Computed values

## Ga6AsP5 [C222], -1.6% uniaxial strain along [010]
GFN1-xTB (tight binding) results
mean atomic volume: 23 Å³ per atom